{"formula": "HfSiO4", "sg": "I41/amd", "case": "P on Si's site next to a vacancy of Si, charge 0, spin 1/2, about C1 symmetry, nucleus: Si with 4 O at 1.62 to 1.63 Å, 2.9 Å from the atom with the most spin", "xc": "HSE06 hybrid DFT", "atomic spin population (Voronoi partitioning) [electrons]": 0.000}
{"formula": "short-circuited Al(111)/wurtzite Al₀.₆₇Sc₀.₃₃N(0001)/Al(111) capacitor", "case": "8 cation planes thick, ordered alloy with zigzag chains of the rarer cation, fcc Al strained to fit the film, abrupt single-domain model, polarized from bottom to top, with one N vacancy in the outermost layer at the bottom interface, one per 55 Å², neutral cell", "xc": "LDA on r2SCAN+rVV10 geometries", "remark": "not checked against measurements; an electrode reconstructed", "energy of vacancy formation (uncorrected, N₂ reservoir at 0 K) [eV]": 3.65}
{"formula": "intermediate in the aqueous cleavage of the Ge-Ge bond of GeH(OH)2-GeH3 (a cluster model of germanium) by water (helped by H3PO4)", "case": "3 further explicit waters, etchant at 1 mol/L, direct path with no adduct; at this point: with the bond broken and a new group on the center", "xc": "ωB97M-V/SMD//B3LYP-D4", "partial charge on the central Ge from IAO population analysis [e]": 1.51, "leaving Ge atom charge (IAO) [e]": -0.36}
{"formula": "the transition state of the gas-phase ligand exchange SiBr4 + AlI3 → SiBr3I + AlBrI2", "case": "singlet path", "xc": "ωB97X-D3(BJ)", "breaking Si–Br bond length [Å]": 2.49, "MBO of the breaking Si–Br bond": 0.69, "breaking Al–I bond length [Å]": 2.57, "MBO of the breaking Al–I bond": 0.79, "length of the forming Si–I bond [Å]": 2.71, "Si–I Mayer bond order (forming bond)": 0.72}
{"formula": "α-cristobalite SiO₂(101) at a hydroxyl coverage of 4.9 nm⁻² (one OH per silanol Si)", "case": "reaction O-H* + AlMe2Cl → O-AlMe2* + HCl (first ligand exchange), 1.63 nm² cell", "xc": "HSE06-D3(BJ)//r2SCAN+rVV10 with a CCSD(T) cluster correction", "remark": "not checked against measurements", "initial-state adsorption energy ΔE_ads (negative if energetically favourable) [eV]": -1.46, "E_rxn (non-interacting reactants to non-interacting products) [eV]": -0.88, "energy of reaction with all products still adsorbed, relative to the isolated reactants [eV]": -1.25, "energy required to desorb the gaseous product [eV]": 0.37}
{"formula": "fluorinated bixbyite In₂O₃(111), with 10.1 F per nm²", "case": "etch step *InF4 + HCl(g) → *InF4-Cl + H (on 1 F) (HCl splitting its H-Cl bond), 1.78 nm² cell", "xc": "HSE06-D3(BJ)//r2SCAN+rVV10", "remark": "not checked against measurements; a barrierless path may exist; the surface has many forms, and lower ones may exist", "forward barrier from the adsorbed state [eV]": 0.02, "E(TS) − E(separated reactants) [eV]": -0.36}
{"formula": "monoclinic zirconia", "sg": "No. 14", "case": "nearest-neighbor C_O–Mg_Zr pair, charge +1, spin 1/2, on the O site with 3 Zr at a mean 2.09 Å, about C1 symmetry, nucleus: Zr with 7 O at 2.10 to 2.20 Å, 3.36 Å from the atom with the most spin", "xc": "PBEsol on HSE06 geometries", "remark": "this charge is never the stable one; the isotropic part is numerically unsure by about 3 MHz; the isotropic part lacks core polarization", "⁹¹Zr isotropic hyperfine coupling constant [MHz]": -9.88}
{"formula": "theta-alumina", "sg": "No. 12", "case": "diffusion of oxygen-site sulfur via oxygen vacancies, path: the lowest for long-range travel along one line, charge +2", "xc": "GGA-PBEsol", "remark": "a rival form or path lies close; not checked against measurements", "lowest principal value of the elastic dipole difference, saddle point minus orientation-averaged ground state (positive = expansive) [eV]": -19.3, "middle eigenvalue of ΔP = P_saddle − ⟨P_ground state⟩, with ⟨ ⟩ the average over orientations (positive for lattice expansion) [eV]": 4.1, "highest principal value of the activation elastic dipole tensor (saddle point minus orientation-averaged ground state, positive for expansion) [eV]": 6.3}
{"formula": "amorphous indium gallium zinc oxide with an atomic ratio of In:Ga:Zn = 2:3:1", "case": "Ga atom (neighbours O at 1.89, 1.91, 1.94, 1.94 and 2.19 Å; nearest metal Ga at 3.05 Å), defect-free, quenched sample 5", "xc": "r2SCAN meta-GGA", "remark": "not checked against measurements; a learned potential made the glass", "initial-state chemical shift of the Ga 1s binding energy from its mean in the defect-free film [eV]": 0.31}
{"formula": "aqueous cleavage of the Si-O bond of Si(OH)3-OB(OH)3⁻ (a cluster model of borosilicate glass) by OH⁻ with N(CH3)4⁺", "case": "3 further explicit waters, etchant at 1 mol/L, its parts already together, associative path", "xc": "ωB97M-V/SMD//B3LYP-D4", "remark": "this method missed its lab check; the change with temperature is unreliable", "Gibbs free energy barrier at 80 °C (largest rise from the reactants or any preceding minimum) [kJ mol⁻¹]": 65.6, "log₁₀(k_TST/s⁻¹) per bond (80 °C, [preassociated etchant] = 1 M)": 3.2}
{"formula": "Ge(100)-(2×1) with each dimer capped by two Cl, one per atom, plus 18.8 adsorbed O per nm²", "case": "1.28 nm² cell", "xc": "rev-vdW-DF2//r2SCAN+rVV10", "remark": "a rebuilt layer, which a real surface needn't reach; r2SCAN+rVV10 missed its lab check on level shifts", "change in vacuum level on surface modification, aligned to the potential in the slab interior [eV]": -0.16}
{"formula": "a single Ti adatom on Ir(110)", "xc": "RPBE", "remark": "the same calculation in r2SCAN+rVV10 missed its lab check on metal adatoms", "adsorption energy relative to the free atom (negative = bound) [eV]": -6.658}
{"formula": "Si", "sg": "Fd-3m", "case": "Tl on Si's site at the perfect 60° dislocation, Burgers vector 1/2⟨110⟩, line along ⟨110⟩, glide plane (111), core structure: glide set, with a 5/7 ring and its core atoms paired along the line, one defect per 15.4 Å of line", "xc": "r2SCAN meta-GGA", "remark": "not checked against measurements", "charge transition level ε(0/-1) in the bulk, relative to the VBM [eV]": 0.11}
{"formula": "amorphous In-Ga-Zn oxide (In:Ga:Zn = 5:1:6)", "case": "In atom (with a share of the trapped electrons; neighbours O at 2.14, 2.27, 2.34 and 2.42 Å; nearest metal Zn at 2.84 Å; 1.57 Å from the defect) at an O vacancy with one H 2.5 Å away (charge -1; as H on metal; the missing O was bonded to 2 In and 2 Zn; the metals nearest to the vacant site are In at 1.6 Å, In at 1.9 Å, In at 2.5 Å, Zn at 2.5 Å and Zn at 2.8 Å)", "xc": "LAK on r2SCAN geometries", "remark": "such values missed their lab check, which had only other elements; a learned potential made the glass; it may ionize in a larger cell; metals trap two of the electrons, and in HSE06 such forms are almost never as stable as charge +1; includes a lasting rearrangement of the glass", "quadrupole coupling constant C_Q of ¹¹⁵In [MHz]": -230, "electric field gradient asymmetry parameter": 0.73}
{"formula": "amorphous indium gallium zinc oxide with an atomic ratio of In:Ga:Zn = 1:4:1", "case": "O atom (bonded to 1 In and 2 Ga; 2.35 Å from the defect) at interstitial H (charge -1; as a hydroxyl; nearest metals Zn at 2.7 Å, In at 2.7 Å, In at 3.1 Å, Zn at 3.2 Å and Ga at 3.3 Å)", "xc": "LAK on r2SCAN geometries", "remark": "such values missed their lab check; a learned potential made the glass; metals trap two of the electrons, and in HSE06 such forms are almost never as stable as charge +1", "¹⁷O quadrupole coupling constant (C_Q) [MHz]": 4.30}
{"formula": "hydroxylated (1̄11) surface of monoclinic HfO₂, bearing 2.3 terminal and 2.3 bridging OH groups per square nanometre", "case": "reaction CoCp(CO)2 → Co(C5H5)(CO)* + CO (neutral ligand's displacement), 1.31 nm² cell", "xc": "HSE06-D3(BJ)//r2SCAN+rVV10", "remark": "not checked against measurements", "binding energy before reaction (negative if bound) [eV]": -1.06, "reaction energy with both reactants and products at infinite separation [eV]": 0.51, "energy of reaction from isolated reactants to isolated products, at the best site identified [eV]": 0.32, "E(adsorbed products) − E(separated reactants), before desorption [eV]": -0.03, "ΔE_des of the gaseous product [eV]": 0.54}